{"compound": "(110)-oriented CuCa2O3 surface", "space_group": "Immm", "system": "O termination above Ca2CuO2, from the bulk band edges", "method": "DFT (r2SCAN)", "ionization energy [eV]": 5.2}